Computed values

HSE06 + spin-orbit coupling run on SrSb2O4 (space group C2/m), negative charge carriers (e⁻) finished: Seebeck coefficient at 600 K (doping 1e+18 per cm³) = -694 μV/K, Seebeck coefficient at 600 K (doping 1e+19 per cm³) = -496 μV/K, Seebeck coefficient at 600 K (doping 1e+20 per cm³) = -304 μV/K, Seebeck coefficient at 600 K (doping 1e+21 per cm³) = -148 μV/K
r²SCAN run on V6Si5 (space group Ibam), inner-shell 2p electrons of Si atoms, reference: silicon, in space group 227 finished: binding energy from the Fermi level = 98.65 eV, binding energy shift = -0.14 eV, initial state part of the shift = 0.08 eV, screening part of the shift = -0.21 eV
r²SCAN run on BaAu2F8 (space group I-4) finished: highest phonon frequency = 647 cm-1, highest longitudinal phonon frequency at gamma = 640 cm-1, mean phonon frequency = 253 cm-1, Debye temperature of the mean phonon frequency = 485 K, widest phonon gap = 264 cm-1, zero point energy = 47.0 meV/atom
HSE06 + spin-orbit coupling run on ScPS4 (space group P-1), electrons finished: Seebeck coefficient at 600 K (doping 1e+18 per cm³) = -650 μV/K, Seebeck coefficient at 600 K (doping 1e+19 per cm³) = -452 μV/K, Seebeck coefficient at 600 K (doping 1e+20 per cm³) = -256 μV/K, Seebeck coefficient at 600 K (doping 1e+21 per cm³) = -81 μV/K
r²SCAN run on AgAl5S8 (space group F-43m) finished: rms displacement along one axis at 0 K (Ag) = 0.044 Å, rms displacement along one axis at 0 K (Al) = 0.053 Å, rms displacement along one axis at 0 K (S) = 0.049 Å
r2SCAN+rVV10 run on CsErSiS4 (space group P2_12_12_1), at 600 K finished: cubic forces at classical thermal displacements percent of harmonic = 24, four phonon percent of heat carrying phonons scattering = 17, tunnelling percent of conductivity = 26
r²SCAN run on BaZr2F11 (space group Ibam) (remark: has imaginary modes) finished: most imaginary phonon frequency = -65 cm-1
HSE06 + spin-orbit coupling run on CdZn4Te4Se (space group Imm2) finished: undoped conductivity over relaxation time (a, 900 K) = 5.6e-05 ×10¹⁸ per Ω m s, undoped conductivity over relaxation time (b, 900 K) = 5.2e-05 ×10¹⁸ per Ω m s, undoped conductivity over relaxation time (c, 900 K) = 5.4e-05 ×10¹⁸ per Ω m s
r²SCAN run on TiAl3 (space group I4/mmm) finished: resistivity at 300 K (a) = 11 μΩ cm, resistivity at 300 K (c) = 28 μΩ cm [lab value: TiAl3 (phase not stated): resistivity 16.5 μΩ cm (fused sample)]
r²SCAN run on SrAgScSe2S (space group Cmcm) finished: rms displacement at 298 K (Ag, a) = 0.130 Å, rms displacement at 298 K (Ag, b) = 0.121 Å, rms displacement at 298 K (Ag, c) = 0.114 Å, rms displacement at 298 K (Sr, a) = 0.097 Å, rms displacement at 298 K (Sr, b) = 0.106 Å, rms displacement at 298 K (Sr, c) = 0.133 Å
r²SCAN run on m-Ni4B3, at 300 K finished: frequency below which heat is carried (50%) = 82 cm-1, frequency below which heat is carried (90%) = 186 cm-1
r²SCAN run on Bi2Zr2O7 (space group P2_1) finished: energy of formation = -2.56 eV per atom
HSE06 + spin-orbit coupling run on LaZnSbO (space group P4/nmm), electrons finished: Seebeck coefficient at 600 K (doping 1e+18 per cm³) = -321 μV/K, Seebeck coefficient at 600 K (doping 1e+19 per cm³) = -239 μV/K, Seebeck coefficient at 600 K (doping 1e+20 per cm³) = -79 μV/K
r²SCAN run on CsCrO3Cl (space group Pnma) finished: vibrational free energy (50 K) = 57 meV/atom, vibrational free energy (100 K) = 52 meV/atom, vibrational free energy (200 K) = 31 meV/atom, vibrational free energy (298 K) = 1 meV/atom, vibrational free energy (600 K) = -126 meV/atom, vibrational free energy (1000 K) = -350 meV/atom
r2SCAN+rVV10 run on CoGeOS (space group P2_1/m) (remark: has imaginary modes) finished: most imaginary phonon frequency = -207 cm-1, highest phonon frequency = 672 cm-1, highest longitudinal phonon frequency at gamma = 640 cm-1
r²SCAN run on SrAgInF6 (space group P4_2nm) (remark: signs depend on the cell's orientation) finished: ions' part of the Pockels coefficient (r13) = -0.13 pm/V, ions' part of the Pockels coefficient (r33) = -0.16 pm/V, ions' part of the Pockels coefficient (r51) = -0.57 pm/V